Simulation summary

## monoclinic K2ZnCdO3 (P2_1, #4)
MACE-MPA-0 (machine-learned potential) results
average volume per atom: 17 Å^3/atom

## wurtzite SiGe(11-20), 9.9-Å-thick slab passivated with hydrogen
GGA-PBEsol results
electron affinity: 3.3 eV

## hafnium carbide, (001) surface slab, thickness: approx. 12 Å
GGA-PBEsol results
N(E) within ~0.2 eV of E_F: 0.147 states/eV per atom

## rhombohedral Cd2STe (R3m, #160)
GGA-PBEsol results
a: 4.353 Å
cell parameter along the c axis: 42.80 Å

## CaHfSi2 (Amm2)
MACE-MPA-0 (machine-learned potential) results
lowest zone-centre optic mode frequency (negative when imaginary): 144.6 cm-1

## orthorhombic K2TaNbO6 (Imm2, #44)
GGA-PBE results
mass per unit volume: 5.618 g/cc
average nearest-neighbor distance: 2.098 Å
a: 5.742 Å
b-axis lattice constant: 8.006 Å
cell parameter along the c axis: 5.761 Å
average distance d_avg from Nb to the 6 nearest atoms: 2.028 Å

## orthorhombic Ti3MoCo2(110) (Fmm2, #42), 8.6 Å thick film
GGA-PBE results
N(E) within ~0.2 eV of E_F: 1.286 states/eV per atom

## indium bismuthide, (110) surface slab, roughly 10 Å in thickness, outermost Bi sites occupied by As
GGA-PBE results
average nearest-neighbor distance: 2.777 Å
distance between the outermost atomic planes: 7.163 Å
separation between a replacement atom and the closest atom in the rest of the thin film: 2.681 Å